When the (010) surface of LiInGeO4 [Pnma] is calculated with r2SCAN meta-GGA (remark: may be polar), the surface energy γ is 1.34 J m⁻².
We ran r2SCAN meta-GGA on the (20-25) surface of Sc2Ni3Ir [R-3m, No. 166] (without spin polarization) and found that its surface energy γ is 2.14 J m⁻².